Pt3IrMo4 (Pmm2) by DFT (LDA) => ΔHf -0.38 eV per atom
spinel Ti2MnO4 by DFT-PBE (remark: doubtful: it includes the strain energy of another functional's geometry) => ΔHf -2.64 eV per atom
Ga2TeSe (P3m1) by PBE+D3(BJ) => ΔHf -0.42 eV per atom
Bi3Sb3Se3Te5S, 2D sheet by PET-OMat-S (machine-learned potential) => ΔHf -0.26 eV per atom